Simulation summary

Zr3NiIrPdAl3 (space group P-6) was studied in PET-OMat-S (machine-learned potential), where its volume equals 17 Å3/atom.
ruthenium monoboride (010) (space group Immm) (slab thickness = 7.4 Å) was studied in HSE, where its WF equals 5.5 eV.
MgRuNiGa (110) (space group F-43m) (slab thickness = 10.5 Å) was studied in HISS, where its WF equals 4.3 eV.
Within r²SCAN, a neutral arsenic-site vacancy (V_As) (site 1 of 2) in TaNb5As2P4 (space group P1) (48-atom supercell, elemental reference states) is found to have a formation energy E_f of 4.0 eV.